DFT results

| compound | symmetry | functional | remark | calculated band gap [eV] |
|---|---|---|---|---|
| C19H13N3 | P-1 | HSE06 | - | 3.63 |
| K3Pr2Te6Tm | C2/m | HSE06 | 4f levels left out | 1.89 |
| ordered RbNa0.5Li0.5Se | Ibam | HSE06 | - | 3.16 |
| CaCl6NaV | P-31c | HSE06 | - | 2.98 |
| thallium dilead pentabromide | I4/mcm | HSE06 | - | 3.72 |
| Ag6MgF8 | R-3 | HSE06 | - | 2.35 |
| Ir2PSn | P2_1/c | r2SCAN | - | 0.00 |
| Cl6CsGeIn | P312 | HSE06 | - | 3.94 |
| IrNiO6Sr | P312 | HSE06 | - | 1.83 |
| GeIn2Se | I-42d | GW (G0W0@HSE06) | - | 0.57 |
| Mg2Pt9Sn | P4/mmm | HSE06 | - | 0.00 |
| PtSnF6 | C2/m | HSE06 | - | 3.46 |
| C2FeY | Cc | r2SCAN | - | 0.00 |
| nitronium nitrate (nitrogen(V) oxide) | - | HSE06 | - | 3.17 |
| Ag2Br8CeSn | P2/m | HSE06 | - | 0.00 |
| Cl2HTl | I4/mcm | HSE06 | - | 3.48 |